Relaxed structures from a DFT study of these cases:
- a 2-atom Ag cluster on bare RuO2(110)
- a single Ag adatom on bare RuO2(110)
- a 3-atom Ag cluster on bare RuO2(110)
- a 4-atom Ag cluster on bare RuO2(110)
- a 5-atom Ag cluster on bare RuO2(110)
- a 6-atom Ag cluster on bare RuO2(110)

They can include metastable forms and reference structures, such as a clean host or a free molecule. Learned potentials proposed many of the starting structures, and made any amorphous part.

A slab (Ag5O72Ru36, net moment 8.9 μB), relaxed in r2SCAN+rVV10 with the first 36 atoms held:
113
Lattice="11.253 0 0 -4.1649 10.4539 0 0 0 27.3" pbc="T T F"
O 0 0 2
O 8.684 1.742 2
O 6.114 3.484 2
O 3.544 5.227 2
O 0.975 6.969 2
O -1.595 8.711 2
O 2.367 0.725 3.229
Ru 4.342 0.871 3.229
Ru 9.968 0.871 3.229
O 6.316 1.017 3.229
O -0.202 2.467 3.229
Ru 1.772 2.613 3.229
Ru 7.399 2.613 3.229
O 3.747 2.759 3.229
O 8.481 4.21 3.229
Ru -0.797 4.356 3.229
Ru 4.829 4.356 3.229
O 1.177 4.502 3.229
O 5.912 5.952 3.229
Ru 2.259 6.098 3.229
Ru 7.886 6.098 3.229
O -1.393 6.244 3.229
O 3.342 7.694 3.229
Ru -0.31 7.84 3.229
Ru 5.316 7.84 3.229
O 7.291 7.986 3.229
O 0.772 9.437 3.229
Ru -2.88 9.582 3.229
Ru 2.747 9.582 3.229
O 4.721 9.728 3.229
O 0 0 4.457
O 8.684 1.742 4.457
O 6.114 3.484 4.457
O 3.544 5.227 4.457
O 0.975 6.969 4.457
O -1.595 8.711 4.457
O 4.347 0.864 5.102
O 1.775 2.61 5.102
O -0.805 4.355 5.099
O 7.877 6.101 5.1
O 5.315 7.839 5.103
O 2.75 9.58 5.102
Ru 5.625 0 6.331
Ru 3.066 1.737 6.332
Ru 0.485 3.481 6.318
Ru 9.165 5.228 6.322
Ru 6.597 6.969 6.332
Ru 4.032 8.711 6.329
O 1.975 0.141 6.39
O 6.705 1.595 6.376
Ru 8.678 1.743 6.416
O -0.598 1.886 6.383
O 4.142 3.338 6.389
Ru 6.117 3.482 6.434
O 8.087 3.631 6.38
O 1.568 5.079 6.37
Ru 3.542 5.227 6.416
O 5.519 5.37 6.397
O -1.001 6.819 6.367
Ru 0.973 6.968 6.401
O 2.947 7.115 6.377
O 7.684 8.563 6.385
Ru -1.593 8.707 6.416
O 0.379 8.857 6.374
O 5.111 10.308 6.382
Ru 7.086 10.452 6.421
O 1.781 2.61 7.533
O -0.818 4.364 7.547
O 4.359 0.868 7.575
O 7.883 6.097 7.572
O 5.314 7.842 7.579
O 2.746 9.582 7.572
O 8.646 1.733 8.344
O 3.535 5.255 8.346
O 0.971 6.976 8.329
O -1.581 8.667 8.345
O 6.137 3.461 8.379
O 7.058 10.424 8.354
Ru 1.753 2.611 9.411
Ru -0.816 4.355 9.413
Ru 7.869 6.091 9.427
Ru 5.312 7.836 9.433
Ru 2.75 9.572 9.424
O 2.365 0.724 9.48
Ru 4.344 0.859 9.484
O -0.212 2.468 9.452
O 3.726 2.75 9.504
O 1.144 4.497 9.506
Ru 9.944 0.884 9.624
O 8.473 4.224 9.629
Ru 4.82 4.341 9.597
O 5.905 5.954 9.629
Ru 2.236 6.108 9.632
O -1.424 6.213 9.626
O 3.351 7.708 9.641
O 7.277 7.969 9.634
O 0.792 9.428 9.632
Ru -2.885 9.573 9.588
O 6.327 0.977 9.678
Ru 7.424 2.582 9.712
Ru -0.31 7.808 9.659
O 4.706 9.717 9.666
O 0.054 0.092 10.795
O 6.066 3.401 10.829
O 3.444 5.188 10.815
O 0.953 6.93 10.807
O -1.553 8.693 10.822
O 8.812 1.874 10.929
Ag 1.577 1.363 12.046
Ag 4.341 2.293 12.008
Ag -0.679 2.943 11.993
Ag 1.888 3.993 11.993
Ag -0.415 10.176 12.028

A slab (Ag5O72Ru36, net moment 4.1 μB), relaxed in RPBE with the first 36 atoms held:
113
Lattice="11.253 0 0 -4.1649 10.4539 0 0 0 27.3" pbc="T T F"
O 0 0 2
O 8.684 1.742 2
O 6.114 3.484 2
O 3.544 5.227 2
O 0.975 6.969 2
O -1.595 8.711 2
O 2.367 0.725 3.229
Ru 4.342 0.871 3.229
Ru 9.968 0.871 3.229
O 6.316 1.017 3.229
O -0.202 2.467 3.229
Ru 1.772 2.613 3.229
Ru 7.399 2.613 3.229
O 3.747 2.759 3.229
O 8.481 4.21 3.229
Ru -0.797 4.356 3.229
Ru 4.829 4.356 3.229
O 1.177 4.502 3.229
O 5.912 5.952 3.229
Ru 2.259 6.098 3.229
Ru 7.886 6.098 3.229
O -1.393 6.244 3.229
O 3.342 7.694 3.229
Ru -0.31 7.84 3.229
Ru 5.316 7.84 3.229
O 7.291 7.986 3.229
O 0.772 9.437 3.229
Ru -2.88 9.582 3.229
Ru 2.747 9.582 3.229
O 4.721 9.728 3.229
O 0 0 4.457
O 8.684 1.742 4.457
O 6.114 3.484 4.457
O 3.544 5.227 4.457
O 0.975 6.969 4.457
O -1.595 8.711 4.457
O -0.8 4.351 5.145
O 7.883 6.1 5.144
O 5.314 7.837 5.146
O 2.745 9.585 5.149
O 4.343 0.869 5.152
O 1.78 2.611 5.151
Ru 5.621 0.005 6.403
O 1.97 0.14 6.448
Ru 3.067 1.736 6.409
O -0.596 1.879 6.444
Ru 0.489 3.481 6.387
O 8.08 3.627 6.446
O 1.572 5.086 6.439
Ru 9.168 5.228 6.388
O -0.995 6.827 6.436
Ru 6.599 6.969 6.392
O 2.944 7.109 6.439
O 7.685 8.571 6.438
Ru 4.031 8.71 6.391
O 0.376 8.852 6.442
O 5.118 10.312 6.44
O 6.708 1.604 6.452
Ru 8.681 1.742 6.461
O 4.15 3.339 6.452
Ru 6.116 3.484 6.506
Ru 3.546 5.224 6.456
O 5.519 5.364 6.45
Ru 0.975 6.969 6.478
Ru -1.595 8.71 6.458
Ru -4.165 10.452 6.484
O 1.782 2.603 7.645
O -0.809 4.365 7.637
O 4.354 0.874 7.689
O 7.881 6.095 7.654
O 5.32 7.847 7.66
O 2.744 9.578 7.651
O 8.675 1.738 8.418
O 3.551 5.234 8.407
O 0.97 6.983 8.449
O -1.596 8.706 8.418
O 6.116 3.474 8.502
O 7.077 10.428 8.455
Ru -0.8 4.364 9.543
Ru 7.875 6.094 9.548
Ru 2.747 9.579 9.542
O -0.203 2.485 9.617
Ru 1.762 2.615 9.565
O 1.169 4.495 9.62
Ru 5.324 7.845 9.557
O 2.38 0.74 9.694
Ru 4.346 0.876 9.655
O 3.718 2.759 9.695
O 8.49 4.23 9.724
O 5.909 5.971 9.743
Ru 2.294 6.087 9.74
O -1.424 6.228 9.721
O 3.369 7.71 9.72
O 7.288 7.962 9.735
O 0.785 9.448 9.731
O 4.695 9.719 9.746
Ru 9.931 0.902 9.764
O 6.336 0.985 9.762
Ru 7.451 2.584 9.807
Ru 4.786 4.374 9.775
Ru -0.339 7.847 9.763
Ru -2.852 9.574 9.757
O 0.005 0.023 10.841
O 0.971 6.941 10.835
O 6.075 3.435 10.939
O 8.807 1.839 11.115
O 3.479 5.209 11.072
O -1.587 8.697 11.061
Ag 4.774 2.086 12.349
Ag -0.637 2.846 12.382
Ag 1.746 4.306 12.376
Ag -0.423 10.062 12.419
Ag 1.924 1.65 12.69

A slab (Ag5O72Ru36, net moment 9.4 μB), relaxed in r2SCAN+rVV10 with the first 36 atoms held:
113
Lattice="11.253 0 0 -4.1649 10.4539 0 0 0 27.3" pbc="T T F"
O 0 0 2
O 8.684 1.742 2
O 6.114 3.484 2
O 3.544 5.227 2
O 0.975 6.969 2
O -1.595 8.711 2
O 2.367 0.725 3.229
Ru 4.342 0.871 3.229
Ru 9.968 0.871 3.229
O 6.316 1.017 3.229
O -0.202 2.467 3.229
Ru 1.772 2.613 3.229
Ru 7.399 2.613 3.229
O 3.747 2.759 3.229
O 8.481 4.21 3.229
Ru -0.797 4.356 3.229
Ru 4.829 4.356 3.229
O 1.177 4.502 3.229
O 5.912 5.952 3.229
Ru 2.259 6.098 3.229
Ru 7.886 6.098 3.229
O -1.393 6.244 3.229
O 3.342 7.694 3.229
Ru -0.31 7.84 3.229
Ru 5.316 7.84 3.229
O 7.291 7.986 3.229
O 0.772 9.437 3.229
Ru -2.88 9.582 3.229
Ru 2.747 9.582 3.229
O 4.721 9.728 3.229
O 0 0 4.457
O 8.684 1.742 4.457
O 6.114 3.484 4.457
O 3.544 5.227 4.457
O 0.975 6.969 4.457
O -1.595 8.711 4.457
O 4.342 0.87 5.102
O 1.773 2.613 5.101
O -0.798 4.356 5.101
O 7.887 6.097 5.101
O 5.315 7.84 5.101
O 2.746 9.582 5.102
Ru 5.626 -0.001 6.343
Ru 3.062 1.738 6.327
Ru 0.488 3.483 6.325
Ru -2.082 5.226 6.328
Ru 6.6 6.969 6.325
Ru 4.026 8.715 6.327
Ru 0 -0.001 6.404
O 1.976 0.145 6.377
O 6.71 1.597 6.391
Ru 8.686 1.741 6.418
O -0.594 1.887 6.376
O 4.14 3.337 6.377
Ru 6.112 3.486 6.418
O 8.088 3.63 6.386
O 1.57 5.079 6.376
Ru 3.544 5.226 6.404
O 5.518 5.373 6.376
O -1 6.823 6.386
Ru 0.976 6.967 6.418
O 2.948 7.116 6.378
O 7.682 8.565 6.376
Ru -1.598 8.712 6.418
O 0.378 8.856 6.391
O 5.112 10.308 6.377
O 4.349 0.866 7.568
O 1.772 2.613 7.563
O -0.797 4.355 7.566
O 7.885 6.098 7.566
O 5.316 7.84 7.563
O 2.739 9.587 7.568
O 0 -0.001 8.336
O 3.544 5.226 8.336
O 8.707 1.734 8.354
O 6.098 3.503 8.354
O 0.989 6.948 8.354
O -1.619 8.717 8.354
Ru 1.765 2.617 9.415
Ru -0.801 4.357 9.419
Ru 7.889 6.095 9.419
Ru 5.323 7.834 9.415
Ru 4.328 0.879 9.469
Ru 2.76 9.572 9.469
O 2.361 0.747 9.626
O 6.31 1.007 9.558
O -0.191 2.492 9.614
Ru 7.401 2.617 9.587
O 3.723 2.755 9.626
O 8.487 4.218 9.606
O 1.157 4.48 9.613
O 5.931 5.971 9.614
O -1.399 6.234 9.606
O 3.365 7.696 9.626
Ru -0.314 7.835 9.587
O 7.279 7.959 9.613
O 0.778 9.445 9.557
O 4.726 9.704 9.626
Ru 9.992 0.861 9.657
Ru 4.811 4.374 9.657
Ru 2.276 6.077 9.657
Ru -2.905 9.59 9.657
O 0 -0.001 10.814
O 8.705 1.703 10.827
O 6.07 3.49 10.827
O 3.544 5.226 10.814
O 1.018 6.962 10.827
O -1.618 8.749 10.827
Ag 7.623 0.252 12.025
Ag 5.122 1.948 12.025
Ag 1.965 8.504 12.025
Ag -0.536 10.2 12.025
Ag 5.626 -0.001 13.815

A slab (Ag5O72Ru36, net moment 4.3 μB), relaxed in RPBE with the first 36 atoms held:
113
Lattice="11.253 0 0 -4.1649 10.4539 0 0 0 27.3" pbc="T T F"
O 0 0 2
O 8.684 1.742 2
O 6.114 3.484 2
O 3.544 5.227 2
O 0.975 6.969 2
O -1.595 8.711 2
O 2.367 0.725 3.229
Ru 4.342 0.871 3.229
Ru 9.968 0.871 3.229
O 6.316 1.017 3.229
O -0.202 2.467 3.229
Ru 1.772 2.613 3.229
Ru 7.399 2.613 3.229
O 3.747 2.759 3.229
O 8.481 4.21 3.229
Ru -0.797 4.356 3.229
Ru 4.829 4.356 3.229
O 1.177 4.502 3.229
O 5.912 5.952 3.229
Ru 2.259 6.098 3.229
Ru 7.886 6.098 3.229
O -1.393 6.244 3.229
O 3.342 7.694 3.229
Ru -0.31 7.84 3.229
Ru 5.316 7.84 3.229
O 7.291 7.986 3.229
O 0.772 9.437 3.229
Ru -2.88 9.582 3.229
Ru 2.747 9.582 3.229
O 4.721 9.728 3.229
O 0 0 4.457
O 8.684 1.742 4.457
O 6.114 3.484 4.457
O 3.544 5.227 4.457
O 0.975 6.969 4.457
O -1.595 8.711 4.457
O 4.344 0.87 5.149
O 1.771 2.615 5.149
O -0.793 4.353 5.147
O 7.887 6.097 5.142
O 5.31 7.845 5.148
O 2.749 9.582 5.153
O 1.97 0.145 6.431
O 6.713 1.599 6.444
Ru 3.06 1.74 6.393
O 4.139 3.343 6.433
Ru 0.489 3.484 6.4
Ru 6.111 3.486 6.447
O 8.088 3.627 6.436
Ru -2.079 5.225 6.387
O 5.513 5.372 6.428
O -0.996 6.826 6.436
Ru 6.599 6.971 6.384
O 7.682 8.572 6.429
Ru -1.597 8.715 6.447
Ru 4.025 8.716 6.404
O 0.379 8.853 6.444
Ru 1.465 10.452 6.411
Ru 8.679 1.746 6.488
O -0.602 1.88 6.46
O 1.576 5.091 6.46
Ru 3.546 5.227 6.481
Ru 0.97 6.972 6.488
O 2.94 7.109 6.462
O 5.116 10.319 6.463
Ru -4.163 10.452 6.481
O 7.888 6.097 7.647
O 4.349 0.866 7.665
O 1.775 2.611 7.658
O -0.801 4.359 7.66
O 5.324 7.835 7.652
O 2.737 9.589 7.674
O 6.105 3.49 8.392
O 3.561 5.219 8.45
O -1.602 8.72 8.392
O 8.682 1.747 8.471
O 0.97 6.97 8.471
O -4.149 10.443 8.45
Ru 7.902 6.088 9.535
Ru 4.338 0.874 9.601
Ru 1.773 2.613 9.559
Ru -0.809 4.364 9.562
Ru 5.341 7.824 9.55
Ru 2.755 9.578 9.638
O 2.384 0.741 9.745
Ru 9.982 0.863 9.735
O 6.299 1.006 9.726
O -0.191 2.497 9.721
O 3.739 2.74 9.738
O 8.481 4.22 9.746
O 1.154 4.481 9.719
O 5.956 5.955 9.742
Ru 2.273 6.089 9.735
O -1.402 6.241 9.744
O 3.38 7.703 9.719
O 7.305 7.945 9.74
O 0.777 9.458 9.728
O 4.728 9.691 9.718
Ru 7.326 2.651 9.776
Ru 4.904 4.306 9.796
Ru -0.372 7.894 9.776
Ru -2.806 9.533 9.797
O 3.58 5.199 10.828
O -4.126 10.431 10.828
O 8.633 1.71 10.948
O 0.986 7.027 10.948
O 6.084 3.468 11.169
O -1.593 8.742 11.168
Ag 7.664 0.265 12.348
Ag 1.975 8.458 12.351
Ag 5.108 1.978 12.479
Ag -0.571 10.181 12.494
Ag 1.527 10.41 14.306

A slab (Ag6O72Ru36, net moment 2.2 μB), relaxed in PBEsol with the first 36 atoms held:
114
Lattice="11.253 0 0 -4.1649 10.4539 0 0 0 27.3" pbc="T T F"
O 0 0 2
O 8.684 1.742 2
O 6.114 3.484 2
O 3.544 5.227 2
O 0.975 6.969 2
O -1.595 8.711 2
O 2.367 0.725 3.229
Ru 4.342 0.871 3.229
Ru 9.968 0.871 3.229
O 6.316 1.017 3.229
O -0.202 2.467 3.229
Ru 1.772 2.613 3.229
Ru 7.399 2.613 3.229
O 3.747 2.759 3.229
O 8.481 4.21 3.229
Ru -0.797 4.356 3.229
Ru 4.829 4.356 3.229
O 1.177 4.502 3.229
O 5.912 5.952 3.229
Ru 2.259 6.098 3.229
Ru 7.886 6.098 3.229
O -1.393 6.244 3.229
O 3.342 7.694 3.229
Ru -0.31 7.84 3.229
Ru 5.316 7.84 3.229
O 7.291 7.986 3.229
O 0.772 9.437 3.229
Ru -2.88 9.582 3.229
Ru 2.747 9.582 3.229
O 4.721 9.728 3.229
O 0 0 4.457
O 8.684 1.742 4.457
O 6.114 3.484 4.457
O 3.544 5.227 4.457
O 0.975 6.969 4.457
O -1.595 8.711 4.457
O 4.341 0.869 5.112
O 1.774 2.616 5.11
O -0.791 4.354 5.108
O 7.893 6.104 5.108
O 5.313 7.843 5.11
O 2.743 9.586 5.112
Ru 3.057 1.744 6.32
Ru 0.49 3.484 6.32
Ru -2.077 5.228 6.315
Ru 6.605 6.973 6.311
Ru 4.024 8.716 6.325
Ru 1.463 10.451 6.324
Ru -0.001 0.005 6.401
O 1.969 0.139 6.373
O 6.713 1.605 6.372
Ru 8.68 1.746 6.385
O -0.602 1.883 6.37
O 4.149 3.348 6.378
Ru 6.116 3.485 6.4
O 8.081 3.626 6.368
O 1.577 5.09 6.381
Ru 3.548 5.229 6.388
O 5.518 5.365 6.372
O -0.988 6.831 6.38
Ru 0.978 6.967 6.415
O 2.942 7.109 6.381
O 7.688 8.58 6.378
Ru -1.592 8.712 6.386
O 0.379 8.845 6.381
O 5.119 10.319 6.383
O 4.34 0.876 7.536
O 1.769 2.607 7.544
O -0.793 4.357 7.537
O 7.898 6.086 7.519
O 5.305 7.845 7.515
O 2.739 9.58 7.554
O 0.014 0.04 8.337
O 8.671 1.765 8.303
O 6.123 3.474 8.334
O 3.551 5.224 8.306
O -1.58 8.71 8.303
O 0.987 6.968 8.366
Ru 4.337 0.878 9.399
Ru 1.766 2.612 9.413
Ru -0.781 4.355 9.405
Ru 7.891 6.087 9.412
Ru 5.326 7.849 9.405
O 7.293 7.98 9.406
O 5.932 5.963 9.48
O -1.4 6.213 9.538
O 3.371 7.71 9.536
Ru 2.742 9.583 9.472
O 4.712 9.724 9.484
O 2.386 0.736 9.572
Ru 9.938 0.898 9.561
O 6.293 1.002 9.562
O -0.199 2.49 9.569
Ru 7.418 2.609 9.611
O 3.719 2.744 9.562
O 8.518 4.228 9.586
Ru 4.81 4.356 9.586
O 1.187 4.484 9.575
Ru 2.31 6.084 9.604
Ru -0.35 7.837 9.594
O 0.75 9.465 9.586
Ru -2.858 9.568 9.553
O 6.121 3.504 10.647
O 0.987 6.989 10.738
O 7.063 10.429 10.704
O -1.714 8.566 10.834
O 8.632 1.678 10.863
O 3.662 5.319 10.86
Ag 5.306 6.486 11.928
Ag 8.001 7.311 11.92
Ag 1.891 8.519 11.941
Ag 7.727 0.122 12.037
Ag 5.994 9.093 11.984
Ag 3.993 8.307 13.504

A slab (Ag6O72Ru36, net moment 2.1 μB), relaxed in PBEsol with the first 36 atoms held:
114
Lattice="11.253 0 0 -4.1649 10.4539 0 0 0 27.3" pbc="T T F"
O 0 0 2
O 8.684 1.742 2
O 6.114 3.484 2
O 3.544 5.227 2
O 0.975 6.969 2
O -1.595 8.711 2
O 2.367 0.725 3.229
Ru 4.342 0.871 3.229
Ru 9.968 0.871 3.229
O 6.316 1.017 3.229
O -0.202 2.467 3.229
Ru 1.772 2.613 3.229
Ru 7.399 2.613 3.229
O 3.747 2.759 3.229
O 8.481 4.21 3.229
Ru -0.797 4.356 3.229
Ru 4.829 4.356 3.229
O 1.177 4.502 3.229
O 5.912 5.952 3.229
Ru 2.259 6.098 3.229
Ru 7.886 6.098 3.229
O -1.393 6.244 3.229
O 3.342 7.694 3.229
Ru -0.31 7.84 3.229
Ru 5.316 7.84 3.229
O 7.291 7.986 3.229
O 0.772 9.437 3.229
Ru -2.88 9.582 3.229
Ru 2.747 9.582 3.229
O 4.721 9.728 3.229
O 0 0 4.457
O 8.684 1.742 4.457
O 6.114 3.484 4.457
O 3.544 5.227 4.457
O 0.975 6.969 4.457
O -1.595 8.711 4.457
O 4.344 0.869 5.111
O 1.772 2.613 5.109
O -0.797 4.356 5.109
O 7.886 6.098 5.11
O 5.314 7.841 5.114
O 2.747 9.582 5.114
Ru 3.057 1.742 6.315
Ru 0.487 3.485 6.316
Ru -2.081 5.226 6.317
Ru 6.599 6.971 6.319
Ru 4.029 8.713 6.332
Ru 1.467 10.45 6.325
Ru 0.001 -0.001 6.389
O 1.97 0.136 6.368
O 6.718 1.604 6.377
Ru 8.685 1.741 6.397
O -0.6 1.88 6.367
O 4.146 3.347 6.368
Ru 6.113 3.485 6.397
O 8.081 3.621 6.374
O 1.575 5.088 6.367
Ru 3.545 5.227 6.389
O 5.512 5.365 6.372
O -0.994 6.833 6.374
Ru 0.976 6.968 6.397
O 2.943 7.107 6.377
O 7.689 8.575 6.372
Ru -1.595 8.712 6.398
O 0.376 8.846 6.377
O 5.119 10.316 6.377
O 4.339 0.873 7.53
O 1.771 2.614 7.536
O -0.794 4.354 7.537
O 7.889 6.096 7.532
O 5.318 7.84 7.538
O 2.744 9.584 7.553
O 8.68 1.755 8.324
O 6.111 3.483 8.329
O 3.551 5.214 8.308
O 0.962 6.967 8.324
O -1.595 8.715 8.329
O -4.151 10.453 8.308
Ru 4.331 0.879 9.396
Ru 1.764 2.619 9.4
Ru -0.785 4.347 9.403
Ru 7.899 6.089 9.398
Ru 5.325 7.835 9.445
O 6.286 1.003 9.545
O 5.941 5.966 9.55
O 3.358 7.695 9.504
O 7.289 7.954 9.55
O 0.774 9.47 9.545
Ru 2.751 9.579 9.467
O 4.727 9.713 9.504
O 2.37 0.757 9.561
Ru 9.978 0.863 9.567
O -0.191 2.474 9.565
Ru 7.4 2.613 9.585
O 3.718 2.745 9.56
O 8.51 4.224 9.554
Ru 4.814 4.365 9.592
O 1.175 4.489 9.565
Ru 2.271 6.092 9.568
O -1.395 6.212 9.554
Ru -0.31 7.839 9.585
Ru -2.894 9.592 9.592
O 6.11 3.49 10.642
O -1.602 8.713 10.642
O 8.648 1.687 10.782
O 3.598 5.303 10.831
O 1.013 7.023 10.782
O 7.037 10.375 10.831
Ag 7.708 0.193 11.984
Ag 4.525 6.746 12.048
Ag 2.053 8.45 11.984
Ag 6.039 8.982 12.048
Ag 3.961 8.759 13.806
Ag 6.17 7.262 14.102

A slab (Ag6O72Ru36, net moment 2.9 μB), relaxed in PBEsol with the first 36 atoms held:
114
Lattice="11.253 0 0 -4.1649 10.4539 0 0 0 27.3" pbc="T T F"
O 0 0 2
O 8.684 1.742 2
O 6.114 3.484 2
O 3.544 5.227 2
O 0.975 6.969 2
O -1.595 8.711 2
O 2.367 0.725 3.229
Ru 4.342 0.871 3.229
Ru 9.968 0.871 3.229
O 6.316 1.017 3.229
O -0.202 2.467 3.229
Ru 1.772 2.613 3.229
Ru 7.399 2.613 3.229
O 3.747 2.759 3.229
O 8.481 4.21 3.229
Ru -0.797 4.356 3.229
Ru 4.829 4.356 3.229
O 1.177 4.502 3.229
O 5.912 5.952 3.229
Ru 2.259 6.098 3.229
Ru 7.886 6.098 3.229
O -1.393 6.244 3.229
O 3.342 7.694 3.229
Ru -0.31 7.84 3.229
Ru 5.316 7.84 3.229
O 7.291 7.986 3.229
O 0.772 9.437 3.229
Ru -2.88 9.582 3.229
Ru 2.747 9.582 3.229
O 4.721 9.728 3.229
O 0 0 4.457
O 8.684 1.742 4.457
O 6.114 3.484 4.457
O 3.544 5.227 4.457
O 0.975 6.969 4.457
O -1.595 8.711 4.457
O 4.344 0.874 5.112
O 1.777 2.607 5.11
O -0.799 4.353 5.11
O 7.878 6.1 5.11
O 5.318 7.843 5.112
O 2.749 9.586 5.109
Ru 5.629 0.002 6.318
Ru 3.056 1.744 6.325
Ru 0.493 3.478 6.314
Ru 9.162 5.23 6.314
Ru 6.603 6.969 6.325
Ru 4.032 8.714 6.318
O 1.971 0.134 6.383
O 6.713 1.608 6.373
Ru 8.684 1.744 6.393
O -0.598 1.876 6.374
O 4.141 3.354 6.383
Ru 6.11 3.486 6.403
O 8.078 3.623 6.375
O 1.577 5.086 6.366
Ru 3.541 5.232 6.41
O 5.51 5.365 6.383
O -0.997 6.831 6.365
Ru 0.974 6.968 6.374
O 2.946 7.108 6.365
O 7.697 8.572 6.382
Ru -1.589 8.71 6.409
O 0.375 8.852 6.364
O 5.123 10.316 6.372
Ru -4.161 10.451 6.402
O 4.344 0.869 7.537
O 1.783 2.608 7.544
O -0.8 4.352 7.501
O 7.877 6.105 7.544
O 5.313 7.841 7.537
O 2.749 9.586 7.538
O 8.668 1.719 8.307
O 6.091 3.488 8.335
O 0.985 6.984 8.269
O -4.154 10.433 8.332
O 3.547 5.233 8.354
O -1.588 8.716 8.351
Ru 4.344 0.865 9.405
O -0.207 2.472 9.448
O 8.488 4.207 9.449
Ru -0.802 4.349 9.389
Ru 5.309 7.839 9.405
Ru 2.748 9.585 9.404
Ru 1.768 2.614 9.461
O 1.153 4.502 9.46
Ru 7.889 6.094 9.461
O -1.383 6.222 9.46
O 2.39 0.738 9.569
Ru 9.956 0.866 9.56
O 6.303 1.002 9.558
Ru 7.399 2.601 9.561
O 3.742 2.727 9.576
Ru 4.823 4.355 9.592
O 5.915 5.979 9.572
Ru 2.21 6.136 9.579
O 3.344 7.718 9.564
Ru -0.257 7.809 9.577
O 7.263 7.971 9.573
O 0.794 9.448 9.563
Ru -2.878 9.576 9.586
O 4.712 9.71 9.557
O 3.472 5.193 10.727
O -1.598 8.639 10.725
O 0.032 0.061 10.769
O 8.719 1.792 10.779
O 6.166 3.541 10.771
O 0.937 6.917 10.884
Ag 0.766 1.722 11.976
Ag 9.739 3.25 12.024
Ag 2.176 3.91 11.969
Ag 7.478 4.813 11.976
Ag -2.356 6.994 11.968
Ag -0.12 5.412 12.055

A slab (Ag6O72Ru36, net moment 3.3 μB), relaxed in PBEsol with the first 36 atoms held:
114
Lattice="11.253 0 0 -4.1649 10.4539 0 0 0 27.3" pbc="T T F"
O 0 0 2
O 8.684 1.742 2
O 6.114 3.484 2
O 3.544 5.227 2
O 0.975 6.969 2
O -1.595 8.711 2
O 2.367 0.725 3.229
Ru 4.342 0.871 3.229
Ru 9.968 0.871 3.229
O 6.316 1.017 3.229
O -0.202 2.467 3.229
Ru 1.772 2.613 3.229
Ru 7.399 2.613 3.229
O 3.747 2.759 3.229
O 8.481 4.21 3.229
Ru -0.797 4.356 3.229
Ru 4.829 4.356 3.229
O 1.177 4.502 3.229
O 5.912 5.952 3.229
Ru 2.259 6.098 3.229
Ru 7.886 6.098 3.229
O -1.393 6.244 3.229
O 3.342 7.694 3.229
Ru -0.31 7.84 3.229
Ru 5.316 7.84 3.229
O 7.291 7.986 3.229
O 0.772 9.437 3.229
Ru -2.88 9.582 3.229
Ru 2.747 9.582 3.229
O 4.721 9.728 3.229
O 0 0 4.457
O 8.684 1.742 4.457
O 6.114 3.484 4.457
O 3.544 5.227 4.457
O 0.975 6.969 4.457
O -1.595 8.711 4.457
O 4.348 0.866 5.11
O 1.772 2.613 5.11
O -0.804 4.36 5.11
O 7.887 6.098 5.112
O 5.317 7.841 5.108
O 2.746 9.584 5.112
Ru 5.625 0.001 6.327
Ru 3.064 1.737 6.314
Ru 0.48 3.489 6.314
Ru -2.08 5.226 6.327
Ru 6.601 6.97 6.316
Ru 4.032 8.712 6.317
Ru 0.001 0.001 6.377
O 1.973 0.136 6.367
O 6.714 1.61 6.389
Ru 8.683 1.74 6.411
O -0.604 1.883 6.368
O 4.147 3.343 6.365
Ru 6.113 3.488 6.411
O 8.082 3.618 6.389
O 1.572 5.09 6.364
Ru 3.543 5.225 6.373
O 5.516 5.364 6.364
O -0.989 6.833 6.387
Ru 0.979 6.969 6.409
O 2.943 7.109 6.363
O 7.69 8.571 6.365
Ru -1.598 8.71 6.408
O 0.37 8.846 6.388
O 5.116 10.317 6.366
O 4.351 0.866 7.545
O 1.772 2.612 7.502
O -0.806 4.36 7.545
O 7.882 6.1 7.538
O 5.317 7.841 7.535
O 2.75 9.58 7.538
O 3.555 5.242 8.267
O 0.977 6.978 8.35
O -1.595 8.697 8.35
O 7.076 10.436 8.273
O 8.67 1.738 8.354
O 6.122 3.488 8.354
Ru 1.771 2.611 9.39
Ru 7.877 6.101 9.407
Ru 5.316 7.839 9.399
Ru 2.753 9.577 9.407
O 2.359 0.737 9.458
Ru 4.337 0.872 9.462
O -0.186 2.464 9.459
O 3.725 2.761 9.461
Ru -0.795 4.351 9.462
O 1.186 4.483 9.462
Ru 10.006 0.836 9.575
O 6.311 0.985 9.578
Ru 7.395 2.613 9.593
O 8.484 4.239 9.576
Ru 4.78 4.393 9.579
O 5.915 5.973 9.561
Ru 2.313 6.068 9.577
O -1.42 6.228 9.572
O 3.361 7.706 9.559
Ru -0.309 7.837 9.584
O 7.275 7.971 9.559
O 0.799 9.45 9.571
Ru -2.926 9.603 9.573
O 4.714 9.709 9.561
O 8.75 1.781 10.741
O 6.041 3.448 10.734
O 0.971 6.9 10.73
O -1.585 8.776 10.737
O 0.031 0.04 10.867
O 3.511 5.184 10.884
Ag 1.087 1.518 12.047
Ag 4.721 2.172 11.964
Ag -1.194 3.06 11.969
Ag 0.186 5.267 11.97
Ag -0.82 10.416 11.97
Ag 2.435 3.701 12.054
